Calculated properties

Compound & Case & Functional & Remark & Bader charge on Si [e] & Total Bader charge of the ligands [e] & Δz of the Si atom (positive outward) [Å] & Residual coordination number of the Si atom to the surface \\
\hline
amorphous SiO2 with 1.4 free OH per nm² & top Si atom (originally bonded to 4 O) carrying 3 dmae (the surface has 3 H on its O atoms; dmae = 2-dimethylaminoethoxide), 1.45 nm² cell & r2SCAN+rVV10 & a state is an ion pair, not a neutral adsorbed molecule; another Si also takes a fifth neighbour, which the equation doesn't show; crowded by its periodic images; one patch of a glass that a learned potential made; the site is in a strained three-membered ring; the surface is metastable, as it has a lower form & 3.33 & -2.35 & 2.52 & 0 \\